With LDA, we obtain for a sheet of AlCl3 in C2/m (3 layers) a conduction band minimum below the vacuum level of 2.65 eV. Calculations on S substituting for P (next to 3 Ta and 3 W) in TaWMoP3 in P3m1 (1 in 12) with r2SCAN yield a mean density of states in a window of roughly ±0.4 eV centred on EF of 0.417 states/eV per atom. Calculations on Ru₃Al in Immm with optB88-vdW yield a calculated electronic band gap of 0.00 eV. Calculations on Pd(111) in Fm3̄m (slab thickness = 9.1 Å) with PBEsol yield a mean density of states in a window of roughly ±0.2 eV centred on EF of 2.353 states/eV per atom.